crystal & system & functional & remark & number of contacts from film Hf to electrode Si, normalized by interface area [per nm²] & d$_{min}$(Hf_film–Si_electrode) [Å] & mean interfacial bond length between film Hf and electrode Si [Å] \\
\hline
a shorted capacitor of polar (Pca21) Hf0.5Zr0.5O2 (001) between Si-ended CoSi2(001) electrodes & 8 cation planes thick, ordered alloy, fluorite-type CoSi2 strained to fit the film, abrupt single-domain model, polarization counted from cubic fluorite, with 1/2 O added and 1/2 H added for each outermost cation at its top interface, polarized toward the top interface, at the interface that the polarization points away from & r²SCAN+rVV10 & not checked against measurements; the electrode is strained by up to 5.1%; an electrode reconstructed & 11.4 & 3.18 & 3.30 \\